Calculated properties

[PBEsol+DMFT] Pd4AuSn (C2/m, No. 12), (100) surface plane, thickness t = 4.2 Å: largest long-lived d-shell local moment in the paramagnetic state = 0.029 μB, largest equal-time local magnetic moment of any d shell = 0.615 μB, mass enhancement m*/m = 1.031